First-principles data

* SiH2I adsorbed on Si-terminated TaSi2(10-12): RPBE//rev-vdW-DF2 (remark: the same calculation in rev-vdW-DF2 missed its lab check) formation energy (against SiH4(g), HI(g) and H2(g)) -0.98 eV
* SiH3SiH2 adsorbed on the Co/Si termination of CoSi2(110): optB88-vdW//rev-vdW-DF2 (remark: the same calculation in rev-vdW-DF2 missed its lab check; a bond is so stretched that an adsorbate may be little more than its pieces) formation energy (against SiH4(g) and H2(g)) -1.49 eV
* CCHCHCHCCHCHC adsorbed on Rh(111) precovered with 3.0 I per nm², 1.01 nm² cell: rev-vdW-DF2 (remark: this method missed its lab check on clean surfaces) formation energy (against CH4(g) and H2(g)) 8.22 eV, change in adsorption energy from the clean surface (positive if weaker) 0.81 eV
* an N vacancy near the interface of Si3N4 on the polar faces of GaN, 6.0 Å into the GaN from interface 2, the N face, (000-1), of GaN against Si3N4, at a site bonded to 4 Ga, Fermi level at the VBM of GaN, against N2 molecules: HISS (remark: one site in one model; not checked against measurements) formation energy (charge +3) -0.38 eV, formation energy (charge +2) 0.40 eV, formation energy (charge +1) 1.15 eV, formation energy (charge 0) 4.68 eV, formation energy (charge -1) 8.30 eV
* interstitial F in amorphous In-Zn oxide (In:Zn = 5:1), at a site where it rests at charge -1 as a fluoride ion, with F bonded to In at 2.18 Å, In at 2.21 Å, In at 2.23 Å, Fermi level at the conduction band minimum, against ½F2: DD-PBE0 (remark: a learned potential made the glass; not checked against measurements; one site in one model) formation energy (charge -1) -3.20 eV
* substitutional N on the O site in amorphous In-Zn-O (In:Zn = 2:1), at an O site originally bonded to In at 2.09 Å, In at 2.09 Å, In at 2.12 Å, Fermi level at the conduction band minimum, against ½N2 and ½O2: HSE06 (relaxed in HSE06) (remark: a learned potential made the glass; not checked against measurements, and a related check on crystals missed; one site in one model) formation energy (charge +1) 4.38 eV, formation energy (charge 0) 4.54 eV
* RuCl(CO)2/RuAl(100) (Al-terminated): r2SCAN+rVV10//rev-vdW-DF2 (remark: the same calculation in rev-vdW-DF2 missed its lab check) formation energy (against Ru(s), CH4(g), H2O(g), HCl(g) and H2(g)) 1.42 eV
* CH3CH(CH2)NCHCNC(CH2)CH3 on Ni-terminated δ-Ni2Si(100), indexed with b < a < c: r2SCAN+rVV10//rev-vdW-DF2 (remark: the same calculation in rev-vdW-DF2 missed its lab check) formation energy (against CH4(g), NH3(g) and H2(g)) 8.75 eV
* SiH2Br* on Si-terminated TiSi(210) (cell axes b < c < a): RPBE//rev-vdW-DF2 (remark: the same calculation in rev-vdW-DF2 missed its lab check) formation energy (against SiH4(g), HBr(g) and H2(g)) -1.19 eV
* adsorbed Ti(CH3)Cl2 on Si–Ti-terminated C54-TiSi2(131) (lattice constants ordered a < b < c): rev-vdW-DF2 (remark: this method missed its lab check) formation energy (against Ti(s), CH4(g), HCl(g) and H2(g)) -4.94 eV
* interstitial O in a non-crystalline In-Ga-Zn mixed oxide (In:Ga:Zn = 1:1:4 by moles of metal), at a site where it rests at charge 0 as a peroxide ion, with O bonded to Zn at 1.94 Å, Zn at 2.02 Å, Zn at 2.26 Å, and O bonded to In at 2.11 Å, In at 2.19 Å, Fermi level at the conduction band minimum, against ½O2: DD-PBE0 (remark: a learned potential made the glass; not checked against measurements, and a related check on crystals missed; one site in one model) formation energy (charge 0) 0.63 eV, formation energy (charge -2) -1.64 eV
* atomic oxygen adsorbed on ruthenium (0001) with CH2CHCHCH2 preadsorbed at 2.0 per nm², 1.02 nm² cell: RPBE//rev-vdW-DF2 (remark: the same calculation in rev-vdW-DF2 missed its lab check on clean surfaces) formation energy (against H2O(g) and H2(g)) -0.13 eV, change in adsorption energy from the clean surface (positive if weaker) 0.05 eV
* interstitial H in amorphous In-Ga-Zn oxide (In:Ga:Zn = 3:1:2), mean over sites, Fermi level at the conduction band minimum, against ½H2: HISS (remark: a learned potential made the glass; not checked against measurements) formation energy (charge +1) -0.66 eV, formation energy (charge -1, counting only the hydride at -1) 0.83 eV
* an interstitial H2 molecule in amorphous InGaZnO4 of low density (5.24 g/cm³), mean over sites beside voids, Fermi level at the conduction band minimum, against H2 gas: r²SCAN (remark: a learned potential made the glass; not checked against measurements) formation energy (charge 0, where H2 stays whole) -0.10 eV
* SiH2N(C(CH3)(NCH3))(CH3) adsorbed on Si-terminated IrSi(011) (axes b < a < c): optB88-vdW//rev-vdW-DF2 (remark: the same calculation in rev-vdW-DF2 missed its lab check) formation energy (against CH4(g), NH3(g), SiH4(g) and H2(g)) 1.20 eV
* BCl adsorbed on Mo(110) precovered with 23.2 B per nm², 1.12 nm² cell: optB88-vdW//rev-vdW-DF2 (remark: the same calculation in rev-vdW-DF2 missed its lab check on clean surfaces) formation energy (against BH3(g), HCl(g) and H2(g)) -2.41 eV, change in adsorption energy from the clean surface (positive if weaker) -0.09 eV
* CCO/Ir(211): RPBE//rev-vdW-DF2 (remark: the same calculation in rev-vdW-DF2 missed its lab check) formation energy (against CH4(g), H2O(g) and H2(g)) 3.44 eV
* TiHF3/Al3Ti(110) (Al-terminated): optB88-vdW//rev-vdW-DF2 (remark: the same calculation in rev-vdW-DF2 missed its lab check) formation energy (against Ti(s), HF(g) and H2(g)) -6.69 eV
* interstitial F in amorphous In-Zn oxide (In:Zn = 1:3), at a site where it rests at charge -1 as a fluoride ion, with F bonded to Zn at 2.06 Å, Zn at 2.10 Å, Fermi level at the conduction band minimum, against ½F2: HSE06 (relaxed in HSE06) (remark: a learned potential made the glass; not checked against measurements; one site in one model) formation energy (charge -1) -2.49 eV
* CH2N/Co(0001): r2SCAN+rVV10//rev-vdW-DF2 (remark: the same calculation in rev-vdW-DF2 missed its lab check) formation energy (against CH4(g), NH3(g) and H2(g)) 1.24 eV
* O interstitial in amorphous In2O3, at a site where it rests at charge 0 as a peroxide ion, with O bonded to In at 2.13 Å, In at 2.21 Å, and O bonded to In at 2.18 Å, In at 2.28 Å, Fermi level at the conduction band minimum, against ½O2: r²SCAN (remark: a learned potential made the glass; not checked against measurements, and a related check on crystals missed; a single hole may be bound too weakly; one site in one model) formation energy (charge -1) 0.56 eV
* F occupying the oxygen site in amorphous 2:1:1 In-Ga-Zn oxide, at an O site originally bonded to Ga at 1.87 Å, In at 2.05 Å, In at 2.14 Å, Fermi level at the conduction band minimum, against ½F2 and ½O2: HSE06 (relaxed in HSE06) (remark: a learned potential made the glass; not checked against measurements; one site in one model) formation energy (charge +1) -0.41 eV
* F occupying the oxygen site in amorphous 3:2:1 In-Ga-Zn oxide, at an O site originally bonded to Ga at 1.91 Å, In at 2.17 Å, In at 2.21 Å, Zn at 2.24 Å, Fermi level at the conduction band minimum, against ½F2 and ½O2: r²SCAN (remark: a learned potential made the glass; not checked against measurements; one site in one model; in a larger cell the conduction band may take its electrons) formation energy (charge -1) 1.02 eV
* adsorbed CH2CH on Al3Sc(111) (mixed Al/Sc termination, N precoverage 13.8 nm⁻²), 1.16 nm² cell: r2SCAN+rVV10//rev-vdW-DF2 (remark: the same calculation in rev-vdW-DF2 missed its lab check on clean surfaces; the surface itself rearranges; the layer rearranges into a higher form than its reference, and a lower one may exist; the layer has a lower arrangement that the search missed; the layer is metastable) formation energy (against CH4(g) and H2(g)) 1.56 eV, change in adsorption energy from the clean surface (positive if weaker) -0.63 eV
* CH2C adsorbed on Mo/Si-terminated tetragonal MoSi2(110): RPBE//rev-vdW-DF2 (remark: the same calculation in rev-vdW-DF2 missed its lab check) formation energy (against CH4(g) and H2(g)) 2.20 eV
* Rh(C2H4)2Cp adsorbed on Si-terminated MnP-type RhSi(011) (axes b < a < c): rev-vdW-DF2 (remark: this method missed its lab check) formation energy (against Rh(C2H4)2Cp(g)) -0.96 eV, formation energy (against Rh(s), CH4(g) and H2(g)) 9.43 eV
* CH3CH2CHC/Mo3Si(110) (Si-terminated): rev-vdW-DF2 (remark: this method missed its lab check) formation energy (against CH4(g) and H2(g)) 3.15 eV
* F_i defect in amorphous In-Ga oxide, cation ratio In:Ga = 1:1, at a site where it rests at charge -1 as a fluoride ion, with F bonded to Ga at 1.96 Å, Ga at 1.96 Å, Fermi level at the conduction band minimum, against ½F2: HISS (remark: a learned potential made the glass; not checked against measurements; one site in one model) formation energy (charge -1) -3.20 eV
* interstitial O in a non-crystalline In-Ga-Zn mixed oxide (In:Ga:Zn = 3:1:1 by moles of metal), mean over 3 sites with 2 In + 1 Ga + 1 Zn around the defect's anion, Fermi level at the conduction band minimum, against ½O2: HSE06 (remark: a learned potential made the glass; not checked against measurements, and a related check on crystals missed) formation energy (charge -2) -0.25 eV
* CHCHCH surface species on an WSi2(112) slab (tetragonal, Si-terminated): optB88-vdW//rev-vdW-DF2 (remark: the same calculation in rev-vdW-DF2 missed its lab check) formation energy (against CH4(g) and H2(g)) 3.02 eV
* interstitial H defect in the near-interface region of a SiO2/4H-SiC(1-100) stack, 5.6 Å into the amorphous SiO2 from interface 2, bonded to 1 O at charge +1, bonded to 1 Si at charge -1, Fermi level at the VBM of 4H-SiC, against H2 molecules: HISS (remark: one site in one model; not checked against measurements) formation energy (charge +1) -0.95 eV, formation energy (charge -1) 4.24 eV
* self-trapped holes (a peroxide at charge +2) in amorphous In-Zn oxide (In:Zn = 1:1), on atoms within a few Å of an O site at the top of the valence band, originally bonded to Zn at 2.00 Å, In at 2.09 Å, Zn at 2.09 Å, In at 2.17 Å, Fermi level at the conduction band minimum, against the perfect film: HSE06 (relaxed in HSE06) (remark: a learned potential made the glass; not checked against measurements, and a related check on crystals missed; one site in one model) formation energy (charge +2) 1.82 eV